When F diffusion along the Σ13 (431)[-111] symmetric tilt grain boundary in bcc W is calculated with r²SCAN (remark: this method missed its lab check), the segregation energy from its most stable site in bulk W (negative if bound) is -2.99 eV.